First-principles data

Q: What does vdW-DF-C09 give for cubic Sr$_4$Cl$_7$F in P$\bar{4}$3m (remark: doubtful: the cell and its end members may not have kept one structure)?
A: The SrF$_2$–SrCl$_2$ mixing energy (Fm$\bar{3}$m endmembers as reference) is 63.71 meV/atom.